Simulation summary

ordered Ag₆Si₀.₅Ge₀.₅SO₈ (#119)
functional: DFT (r2SCAN)
energy of mixing from Ag6SiSO8 and Ag6GeSO8 in the I41/amd structure: 0.025 meV/atom